1. monoclinic Li3TaO4 (lithium orthotantalate) in #13, Pt incorporated on the Li sublattice (Pt_Li) (site 3 of 3), 1 out of 12: SCAN+rVV10 (remark: doubtful: it includes the strain energy of another functional's geometry) substitution energy E_sub 6.96 eV
2. HgZn4SeTe4 in R3m, (11-20) surface, 4.3 Å film: HISS ionization potential (IP) 6.17 eV
3. tetragonal Ba2SrCaBi2 intermetallic in #115: PET-OMat-S (machine-learned potential) K0 22 GPa
4. MgCd2Se3 in Cm, P substituting for Se (site 2 of 6), 1 in 12: MACE-MPA-0 (machine-learned potential) substitution energy E_sub 1.42 eV